First-principles data

With r²SCAN, we obtain for orthorhombic lithium thiophosphate (Pmn21) a D_calc of 1.90 g/cm³, a decomposition energy ΔEd (compound minus competing phases) of -27 meV atom⁻¹ and an atomisation energy per atom of 3.57 eV atom⁻¹. Calculations on YMn2O5 (Pbam) with HSE yield a net spin moment of 0.00 μB/atom. With r²SCAN, we obtain for rhombohedral Sn23Rh36Sc (R3) an atomic volume of 17.8 Å³/atom. With r²SCAN, we obtain for tetragonal Rh3Ti2Ca (P4/mmm) a net spin moment of 0.00 μB/atom.